Calculated properties

SrGa₂Te₄ in Cccm, no. 66, holes in the valence band by r2SCAN + SOC (remark: The undoped crystal's own electrons and holes change the coefficient by 10 μV/K or more up to 10¹⁸ per cm³ at 600 K and up to 10¹⁹ at 900 K, and the second set's often at heavier doping and lower temperature too. Those values, of which some even have their sign reversed, hang on the gap, and on giving electrons and holes the same relaxation time. r2SCAN usually makes a gap too narrow. HSE06 gives these bands a gap of 0.85 eV) => peak relaxation-time-normalized power factor at 300 K 6.9 ×10¹⁰ W/(m K² s), peak relaxation-time-normalized power factor at 600 K 20 ×10¹⁰ W/(m K² s), peak relaxation-time-normalized power factor at 900 K 32 ×10¹⁰ W/(m K² s)
alpha-PbO2-type SnO2 in Pbcn, at 600 K by r²SCAN => third-order force as a percentage of the second-order force for classical thermal displacements 18, percentage contribution of four-phonon processes to the scattering of heat-carrying phonons 5, Wigner coherence term as a percentage of total κL 3
Zn₂Ge₂AsP₃ in C2, no. 5, temp. 300 K by r²SCAN => median MFP of heat-carrying phonons 360 nm, median velocity of the phonons responsible for heat conduction 3.1 km/s, median τph (heat carriers) 110 ps
calciotantite (CaTa₄O₁₁) by r²SCAN => highest lattice vibrational frequency 913 cm⁻¹, highest longitudinal-optic mode frequency at the Brillouin zone centre 908 cm⁻¹, phonon band center 374 cm⁻¹, Debye characteristic temperature from the first moment of the phonon spectrum 717 K, largest phonon band gap 20 cm⁻¹, zero-point energy (ZPE) 69.5 meV per atom
CdZn4Se5 in P3m1 by r²SCAN => static relative permittivity 9.5
Mn₂CoGa in Imm2, no. 44 by r²SCAN => one-dimensional r.m.s. amplitude of vibration of manganese atoms at 0 K 0.041 Å, one-dimensional r.m.s. amplitude of vibration of cobalt atoms at 0 K 0.041 Å, one-dimensional r.m.s. amplitude of vibration of gallium atoms at 0 K 0.041 Å
ScCrO₄ in Fddd, no. 70 by r2SCAN+U => average on-site IFC (Sc) 161 N/m, average on-site IFC (Cr) 717 N/m, average on-site IFC (O) 229 N/m
KZrVF₇ in Pnna, no. 52 by r2SCAN+U and HSE06 => static relative permittivity 7.6